{"formula": "InGaZnO₄", "sg": "R3m, #160", "case": "neutral fluorine interstitial, 28 atoms per supercell, pure elements as reference", "xc": "SevenNet-l3i5 (machine-learned potential)", "ΔEf [eV]": -0.12}
{"formula": "TeSO₆", "sg": "R-3, #148", "case": "neutral sulfur vacancy, 32 atoms per supercell, pure elements as reference", "xc": "GGA-PBEsol", "ΔEf [eV]": 10.65}